DFT results

PET-MAD-S 1.6 (machine-learned potential) run on LuLaTe6, 2D form, +0.75% biaxial strain in its plane finished: energy difference ΔE with respect to the unstrained lattice = 1.461 meV atom⁻¹, average in-plane stress (tensile positive) = 1.275 N/m
PBEsol run on AuInO2 [No. 166] finished: E_form = -1.04 eV/atom
r²SCAN run on NaW2O6 [No. 225] (remark: doubtful: it includes the strain energy of another functional's geometry) finished: E_form = -2.31 eV/atom
PBE+U run on YAgMn3O8 [No. 156] finished: maximum site-projected spin moment = 3.180 Bohr magnetons